Computed values

Task: estimate the TM result for Cu (No. 225).
Answer: density of states within about 0.2 eV of the Fermi level 0.298 states/eV per atom and mean Fermi velocity 10.85 10⁵ m/s

Task: estimate the r2SCAN meta-GGA result for PtAsTe (No. 31).
Answer: energy of formation -0.36 eV/atom

Task: estimate the HSE06 hybrid DFT result for InCr2 (No. 139).
Answer: energy of formation 0.96 eV/atom

Task: estimate the HSE06 hybrid DFT result for PtCrZr2 (No. 65).
Answer: net moment 0.48 μB/atom